Calculated properties

Formula  Symmetry  System  Method  Remark  Surface energy [J m-2]
β′-MoO₃ (0 0 1) surface  -  -  r2SCAN meta-GGA  -  0.3
BeCdS₂ (1 1 0) surface  Pna2₁  -  r2SCAN+rVV10  -  0.6
monoclinic double perovskite NbO₆Sr₂Y (0 1 0) surface  -  -  r2SCAN+rVV10  -  1.4
GeSe₄Sr₂ (0 0 1) surface  Ama2  -  r2SCAN meta-GGA  -  0.4
Cl₄MnZn (0001) surface  R-3m  -  r2SCAN+U+rVV10  -  0.1
Ba₃O₂ (3 1 0) surface  I4₁md  -  r2SCAN+rVV10  perhaps lowered by a distortion  0.3
MnPdSb₆ (1 1 -1) surface  C2/m  -  r2SCAN meta-GGA  -  0.6
CNb₂Sn MAX phase (10-11) surface  P6₃/mmc  -  r2SCAN meta-GGA  -  1.8
Fe₂ScSi₂ (0 1 1) surface  Pbcm  -  r2SCAN meta-GGA  -  1.9
Rh₃Te₂ (1 1 0) surface  Cmcm  -  r2SCAN meta-GGA  -  0.7
PaVO5  C2/c  (100) surface  r2SCAN+rVV10  -  0.9
Ge₆LuMn₆ (10-10) surface  P6/mmm  -  r2SCAN meta-GGA  -  1.4